Calculated properties

Q: What does DFT (r2SCAN) give for the (100) Cd$_4$ZnS$_5$ surface in No. 44 (6.1 Å thick)?
A: The electron affinity (EA) is 3.9 eV.

Q: What does HISS+SOC give for the (100) PbB$_2$Se$_4$ surface in No. 97 (14.8 Å thick)?
A: The electron affinity (EA) is 4.6 eV.

Task: estimate the DFT (PBEsol) result for the (100) surface of ZrTiO4 in P-421m (7.1 Å film).
Answer: electron affinity (EA) 4.8 eV

Task: estimate the SCAN result for the (001) beta-lead(IV) oxide surface (5.1 Å thick).
Answer: electron affinity (EA) 6.2 eV

Task: estimate the hybrid DFT (HSE06) result for the (001) Ba$_4$Bi$_2$S surface in No. 12 (8.4 Å thick).
Answer: electron affinity (EA) 2.2 eV

Q: What does DFT-LDA give for the (10$\bar{1}$0) Li$_4$BaBi$_2$ surface in No. 166 (5.6 Å thick) (remark: doubtful: the cells may differ in a second way, such as a distortion that only some of them made, so their differences needn't come from the stated change)?
A: The electron affinity (EA) is 2.8 eV.

Task: estimate the rVV10 result for a freestanding sheet of YHBrI in No. 186 (1 monolayer) (remark: doubtful).
Answer: electron affinity (EA) 2.9 eV

Task: estimate the mBEEF result for a sheet of BiSF in P3m1 (3 layers) (remark: doubtful).
Answer: electron affinity (EA) 7.1 eV

Q: What does DFT (r2SCAN) give for a neutral Rh-site vacancy (VRh) in a sheet of RhPoBr (36-site supercell) (remark: doubtful)?
A: The electron affinity (EA) is 4.6 eV.

Q: What does DFT (r2SCAN) give for the (110) CaBiO$_2$Cl surface in No. 11 (10.2 Å thick)?
A: The electron affinity (EA) is 2.9 eV.

Q: What does hybrid DFT (HSE06) give for the (010) surface of AgTeI in C2/m (4.2 Å film)?
A: The electron affinity (EA) is 4.9 eV.

Task: estimate the optB86b-vdW result for the (10$\bar{1}$0) ScAl$_5$N$_6$ surface in No. 157 (14.3 Å thick).
Answer: electron affinity (EA) 3.0 eV

Q: What does MS1 give for the (110) CaY$_2$Se$_4$ surface in No. 74 (5.8 Å thick)?
A: The electron affinity (EA) is 2.9 eV.

Task: estimate the WC result for the (111) surface of lithium hexahydridoplatinate(IV) in No. 225 (15.3 Å thick).
Answer: electron affinity (EA) 3.1 eV

Task: estimate the DFT (r2SCAN) result for the (10$\bar{1}$0) Ga$_6$SbAs$_5$ surface in No. 157 (6.1 Å thick).
Answer: electron affinity (EA) 4.5 eV

Q: What does hybrid DFT (HSE06) give for the (100) Sr$_2$Cu$_2$CoO$_2$Se$_2$ surface in No. 139 (5.8 Å thick) (remark: doubtful)?
A: The electron affinity (EA) is 2.9 eV.

Task: estimate the HISS result for the (100) Zn$_5$S$_4$Te surface in No. 82 (8.7 Å thick).
Answer: electron affinity (EA) 3.5 eV

Task: estimate the sX-LDA result for the (11-20) surface of In4AlP4Sb in Cm (8.4 Å film).
Answer: electron affinity (EA) 4.0 eV

Q: What does DFT (PBEsol) give for the (110) surface of ZnMoO4 in P2/c (10.8 Å film)?
A: The electron affinity (EA) is 5.8 eV.

Q: What does WC give for the (010) Ag$_2$AuGaF$_6$ surface in No. 12 (8.5 Å thick)?
A: The electron affinity (EA) is 4.9 eV.

Q: What does DFT-LDA give for the (11$\bar{2}$0) NaLaSe$_2$ surface in No. 166 (13.0 Å thick)?
A: The electron affinity (EA) is 2.9 eV.

Q: What does SCAN give for a sheet of SnGeSSe in P21/m (2 layers)?
A: The electron affinity (EA) is 3.9 eV.

Q: What does DFT (r2SCAN) give for the (11$\bar{2}$0) GaAl$_4$N$_2$As$_3$ surface in No. 160 (7.3 Å thick) (remark: doubtful: the cells may differ in a second way, such as a distortion that only some of them made, so their differences needn't come from the stated change)?
A: The electron affinity (EA) is 3.5 eV.

Q: What does DFT-LDA give for the (11-20) surface of LiAuC2 in P-6m2 (9.4 Å film)?
A: The electron affinity (EA) is 4.8 eV.